{"compound": "ZrSSe", "space_group": "Cm, no. 8", "method": "rVV10", "average distance from the Zr site to its 6 nearest neighbors [Å]": 2.656}